According to r2SCAN, Ar in an interstitial position in Ni2Sn [No. 194] has a relaxation volume Ω_rel of an interstitial argon atom of 60.2 Å³ and a net spin moment change of the simulation cell after inserting one argon atom of 0.00 μB.